Task: estimate the r²SCAN+rVV10 result for the cubic PbSe(110)/orthorhombic BaNb2O6(010) interface.
Answer: work of separation (WoS) 0.61 J/m2, minimum interfacial distance 2.36 Å and interface dipole Δ 0.07 eV

Task: estimate the r²SCAN+rVV10 result for Ru(0001)/rock salt-structured LiF(110) (remark: this method failed a lab check: a work of adhesion's change between two substrates).
Answer: interfacial cleavage energy 0.61 J/m2, adhesion energy W_ad (capped at twice the metal's surface energy) 0.61 J/m2 and Young–Dupré contact angle 144 deg

Task: estimate the r²SCAN+rVV10 result for the hexagonal Na3As(10-10)/cubic HfO2(110) interface.
Answer: work of separation (WoS) 0.85 J/m2, minimum interfacial distance 2.19 Å and interface dipole Δ -0.55 eV

Q: What does r²SCAN+rVV10 give for the cubic Fe(111)/hexagonal Ru(0001) interface?
A: The work of separation (WoS) is 4.31 J/m2, the minimum interfacial distance is 2.31 Å and the contact potential difference Φ(film) − Φ(substrate) is -1.25 eV.

Q: What does r²SCAN+rVV10 give for R-3c InF3(10-14) on Ia-3 Y2O3(110)?
A: The work of separation (WoS) is 2.65 J/m2, the minimum interfacial distance is 2.08 Å and the interface dipole Δ is 3.37 eV.

Task: estimate the r²SCAN+rVV10 result for the cubic ScPtSb(110)/cubic Cu3NbSe4(110) interface.
Answer: work of separation (WoS) 1.16 J/m2, minimum interfacial distance 2.55 Å and interface dipole Δ -1.29 eV

Q: What does r²SCAN+rVV10 give for the cubic MnS(100)/cubic SrTe(100) interface?
A: The work of separation (WoS) is 0.49 J/m2, the minimum interfacial distance is 3.01 Å and the interface dipole Δ is 0.43 eV.

Task: estimate the r²SCAN+rVV10 result for the orthorhombic LaCrO3(110)/monoclinic Nb2O5(100) interface.
Answer: work of separation (WoS) 1.78 J/m2, minimum interfacial distance 1.95 Å and interface dipole Δ -2.22 eV